{"compound": "(001)-oriented Ir2PtGe4 surface", "space_group": "C2/m", "system": "16.9 Å thick layer", "method": "DFT-PBEsol", "E_surf [J/m2]": 1.5}
{"compound": "pyrochlore lutetium dititanate", "method": "DD-r2SCANH", "computed energy gap [eV]": 4.6}
{"compound": "beta-chromium heminitride", "space_group": "P-31m", "system": "Al_Cr, 1 out of 18", "method": "N12", "density of states N(E) averaged over approximately E_F ± 0.4 eV [states/eV per atom]": 1.050}
{"compound": "(010)-oriented SrLaAgSTe2 surface", "space_group": "Cmcm", "system": "7.2 Å thick layer", "method": "DFT-HSE06", "computed minimum direct energy gap [eV]": 1.941}